Simulation summary

According to PBEsol at r2SCAN's lattice, the oxygen self-interstitial (O_i) in β-gallium sesquioxide (charge -2, Cs symmetry) has an average distance between the defect O and its 3 neighbouring Ga atoms in a supercell of 80 lattice sites sampled at a single k-point of 2.035 Å.